Simulation summary

DFT-PBEsol gives the (11-20) surface of Ti6WO12 [R-3] (9.0 Å film) a largest spin moment on one atom of 0.512 μB.
HSEsol predicts that the (100) surface of Pt3Ir [P4/nmm] (6.9 Å thick film) has a calculated band gap of 0.0 eV.